Calculated properties

Compound & Space group & System & Method & Remark & Result \\
\hline
NiFe & R$\bar{3}$m & (10$\bar{1}$0) face, 5.8 Å film & GGA-PBEsol & - & total magnetic moment per atom 1.8 μB per atom \\
beta-germanium(IV) nitride & - & neutral F interstitial, 28-atom cell, N-rich & PBE+D3 & doubtful: it includes the strain energy of another functional's geometry & defect formation enthalpy ΔH$_f$ -0.8 eV \\